Calculated properties

TaNbO5 (Pmn21) (+1.5% uniaxial strain along [001]) was studied in DFT (PBEsol), where its E(ε) − E(0) equals 2.059 meV per atom and its uniaxial normal stress (compression negative) equals 3.284 GPa.
Mn$_3$ZnO$_7$ (R$\bar{3}$) (-1% biaxial strain in the (0001) plane) was studied in MACE-MPA-0 (machine-learned potential), where its E(ε) − E(0) equals 2.465 meV per atom and its ⟨σ$_∥$⟩ (tension positive) equals -3.484 GPa.
Within PET-OMat-S (machine-learned potential), ZnNaO$_4$ (P2/m) (+0.75% uniaxial strain along [010]) is found to have an E(ε) − E(0) of 0.155 meV per atom and a uniaxial normal stress (compression negative) of 0.603 GPa.
beta-ZnPd (P4/mmm) (+2% uniaxial strain along [100], other dimensions held) was studied in MACE-MPA-0 (machine-learned potential), where its E(ε) − E(0) equals 3.196 meV per atom and its uniaxial normal stress (compression negative) equals 3.400 GPa.
A sheet of HfZrS4 (+2% biaxial strain in its plane) was studied in PET-MAD-S 1.6 (machine-learned potential), where its E(ε) − E(0) equals 8.499 meV per atom and its mean normal membrane stress (tension positive) equals 1.688 N/m.
Within DFT-LDA, a free-standing 2D crystal of BiInPBr (+4% biaxial strain in its plane) is found to have an E(ε) − E(0) of 21.06 meV per atom and a mean normal membrane stress (tension positive) of 2.277 N/m.
Within MACE-MPA-0 (machine-learned potential), W$_5$Ge$_4$Si$_6$ (Cm) (+2% biaxial strain in the (001) plane, other dimensions held) is found to have an E(ε) − E(0) of 19.92 meV per atom and a ⟨σ$_∥$⟩ (tension positive) of 10.55 GPa.
Within PET-OMAD-S (machine-learned potential), Mo$_4$TiZrN$_6$ (P$\bar{3}$m1) (+1.5% biaxial strain in the (0001) plane) is found to have an E(ε) − E(0) of 7.334 meV per atom and a ⟨σ$_∥$⟩ (tension positive) of 7.526 GPa.
AgBiO3 (R-3) (+2.4% uniaxial strain along [0001]) was studied in PET-OMat-S (machine-learned potential), where its E(ε) − E(0) equals 1.516 meV per atom and its uniaxial normal stress (compression negative) equals 1.299 GPa.
PdPtRb$_4$F$_{12}$ (R$\bar{3}$m) (-2.4% biaxial strain in the (0001) plane, other dimensions held) was studied in DFT (PBE), where its E(ε) − E(0) equals 2.887 meV per atom and its ⟨σ$_∥$⟩ (tension positive) equals -0.957 GPa.
Within SevenNet-l3i5 (machine-learned potential), SnCSi$_6$ (P$\bar{4}$2m) (+1.5% uniaxial strain along [001]) is found to have an E(ε) − E(0) of 0.867 meV per atom and a uniaxial normal stress (compression negative) of 0.991 GPa.
Within MACE-MPA-0 (machine-learned potential), nickel diarsenide (Fm$\bar{3}$m) (+0.5% uniaxial strain along [110]) is found to have an E(ε) − E(0) of 0.060 meV per atom and a uniaxial normal stress (compression negative) of 0.233 GPa.